At the PET-OMat-S+D3(BJ) (machine-learned potential) level, Mg<sub>2</sub>Cd<sub>3</sub>Se<sub>2</sub>Te<sub>3</sub> in No. 119 shows a lowest zone-centre optic mode frequency (negative when imaginary) of 29.61 cm-1. According to PET-OMat-S (machine-learned potential), MgCu<sub>3</sub>Zn<sub>2</sub> in No. 194 has a lowest zone-centre optic mode frequency (negative when imaginary) of 45.29 cm-1. According to MACE-MPA-0 (machine-learned potential), Ag3Cu2 in P4/nmm has a lowest zone-centre optic mode frequency (negative when imaginary) of 39.05 cm-1. According to DFT (PBEsol), Y3CuAl3Ge2 in P-62m has a lowest zone-centre optic mode frequency (negative when imaginary) of 110.7 cm-1. At the SevenNet-0 (machine-learned potential) level, Sr<sub>6</sub>N<sub>2</sub>OF<sub>3</sub> in No. 12 shows a lowest zone-centre optic mode frequency (negative when imaginary) of 89.96 cm-1. According to PET-OMAD-S (machine-learned potential), LaAu4AgGa2 in R-3m has a lowest zone-centre optic mode frequency (negative when imaginary) of 44.64 cm-1. At the PET-OMAD-S (machine-learned potential) level, HfAuIn in Cmcm shows a lowest zone-centre optic mode frequency (negative when imaginary) of 44.48 cm-1. At the PET-OMAD-S (machine-learned potential) level, AuSbTe in No. 15 (remark: doubtful: it relaxed to a cell whose proportions differ from the given one's by over 8%) shows a lowest zone-centre optic mode frequency (negative when imaginary) of 35.16 cm-1. At the SevenNet-0 (machine-learned potential) level, Bi2SeO6 in Ccce shows a lowest zone-centre optic mode frequency (negative when imaginary) of 38.34 cm-1. According to DFT (PBEsol), Al<sub>2</sub>AsSb in No. 166 has a lowest zone-centre optic mode frequency (negative when imaginary) of 95.71 cm-1. At the SevenNet-0 (machine-learned potential) level, MoRu<sub>2</sub>Ni<sub>2</sub> in No. 107 shows a lowest zone-centre optic mode frequency (negative when imaginary) of 87.73 cm-1. According to PET-OMAD-S (machine-learned potential), GaAl3As2Sb2 in P3m1 has a lowest zone-centre optic mode frequency (negative when imaginary) of 40.65 cm-1. According to SevenNet-0 (machine-learned potential), La4Cu2O in I4/mmm (remark: doubtful: it relaxed to a cell whose proportions differ from the given one's by over 8%) has a lowest zone-centre optic mode frequency (negative when imaginary) of -119.2 cm-1. According to PET-OMAD-S+D3(BJ) (machine-learned potential), Mo<sub>3</sub>S<sub>2</sub>Se<sub>3</sub>Te in No. 8 has a lowest zone-centre optic mode frequency (negative when imaginary) of 107.6 cm-1. According to SevenNet-0 (machine-learned potential), Nb<sub>2</sub>V<sub>3</sub>Mo<sub>2</sub> in No. 166 has a lowest zone-centre optic mode frequency (negative when imaginary) of 82.45 cm-1. According to PET-OMAD-S (machine-learned potential), In<sub>3</sub>Ga<sub>2</sub>P<sub>4</sub>Sb in No. 160 has a lowest zone-centre optic mode frequency (negative when imaginary) of 27.73 cm-1. At the DFT (PBEsol) level, LaAu<sub>2</sub>In in No. 194 shows a lowest zone-centre optic mode frequency (negative when imaginary) of 35.05 cm-1. According to PET-OMat-S (machine-learned potential), Fe<sub>6</sub>CoPd<sub>5</sub> in No. 71 has a lowest zone-centre optic mode frequency (negative when imaginary) of 77.18 cm-1. At the DFT (PBEsol) level, Ga<sub>2</sub>SnBi<sub>2</sub> in No. 139 shows a lowest zone-centre optic mode frequency (negative when imaginary) of 45.05 cm-1. At the DFT (PBEsol) level, Sc<sub>2</sub>Zn<sub>3</sub>Al in No. 194 shows a lowest zone-centre optic mode frequency (negative when imaginary) of 91.98 cm-1. At the DFT (PBEsol) level, Ag<sub>4</sub>CuIn in No. 38 shows a lowest zone-centre optic mode frequency (negative when imaginary) of 47.39 cm-1. At the PET-OMat-S (machine-learned potential) level, VRhNiZn in No. 99 shows a lowest zone-centre optic mode frequency (negative when imaginary) of 124.7 cm-1. At the DFT (PBEsol) level, CaAg4ZnGa2 in R-3m shows a lowest zone-centre optic mode frequency (negative when imaginary) of 40.41 cm-1. According to DFT (PBEsol), K5H3F2 in C2/m has a lowest zone-centre optic mode frequency (negative when imaginary) of 82.17 cm-1. At the DFT (PBEsol) level, RaPbTeO6 in P312 shows a lowest zone-centre optic mode frequency (negative when imaginary) of 73.59 cm-1. At the PET-MAD-S 1.6+D3(BJ) (machine-learned potential) level, Pb4AsI5 in C2/m shows a lowest zone-centre optic mode frequency (negative when imaginary) of 24.73 cm-1. According to MACE-MPA-0 (machine-learned potential), Co<sub>4</sub>CuAl<sub>5</sub> in No. 123 has a lowest zone-centre optic mode frequency (negative when imaginary) of 94.30 cm-1. According to MEAM (force field), Zr5Ag in P4/mmm has a lowest zone-centre optic mode frequency (negative when imaginary) of 70.16 cm-1. According to MACE-MPA-0 (machine-learned potential), Ti2FePtSb2 in I-42d has a lowest zone-centre optic mode frequency (negative when imaginary) of 90.17 cm-1. According to PET-OMAD-S (machine-learned potential), IrAl<sub>2</sub> in No. 189 has a lowest zone-centre optic mode frequency (negative when imaginary) of 80.52 cm-1. According to DFT (PBEsol), MgCdO<sub>2</sub> in No. 59 has a lowest zone-centre optic mode frequency (negative when imaginary) of 92.84 cm-1. According to DFT (PBEsol), TiFe2Rh in F-43m has a lowest zone-centre optic mode frequency (negative when imaginary) of 219.4 cm-1.